DFT (PBEsol) run on trigonal AlBN2 (No. 156), (11-20) slab, 4.3 Å film finished: mean distance to the nearest neighbour = 1.576 Å, distance between the film's outermost nuclei = 3.074 Å, shortest distance between two atoms = 1.430 Å
DFT (PBEsol) run on AlFe (Pm-3m), (110) surface, 10.1 Å film finished: mean distance to the nearest neighbour = 2.455 Å, distance between the film's outermost nuclei = 8.639 Å, shortest distance between two atoms = 2.393 Å
DFT (PBE) run on L10 NiFe, (101) slab, 16.5 Å film finished: mean distance to the nearest neighbour = 2.492 Å, distance between the film's outermost nuclei = 14.35 Å, shortest distance between two atoms = 2.473 Å
DFT (PBE) run on rhombohedral InGaAsSb (No. 160), (11-20) slab, 6.6 Å film finished: mean distance to the nearest neighbour = 2.609 Å, distance between the film's outermost nuclei = 5.242 Å, shortest distance between two atoms = 2.507 Å
r²SCAN+D3(BJ) run on monoclinic W2MoS4Se2 (No. 8), 2D sheet, 1 layer finished: mean distance to the nearest neighbour = 2.428 Å, height between the outermost atoms = 3.364 Å, lattice constant a = 3.218 Å, lattice constant b = 16.70 Å
DFT (PBEsol) run on TiPdGe (P-62m), (10-10) surface, 15.1 Å film finished: mean distance to the nearest neighbour = 2.537 Å, distance between the film's outermost nuclei = 13.87 Å, shortest distance between two atoms = 2.416 Å
DFT (PBEsol) run on TaWN2 (P3m1), (11-20) surface, 6.1 Å film finished: mean distance to the nearest neighbour = 1.966 Å, distance between the film's outermost nuclei = 4.937 Å, shortest distance between two atoms = 1.920 Å
PBE+D3(BJ) run on tetragonal PbSnO2 (No. 129), 2D sheet, 1 layer finished: mean distance to the nearest neighbour = 2.280 Å, height between the outermost atoms = 2.390 Å, lattice constant a = 3.914 Å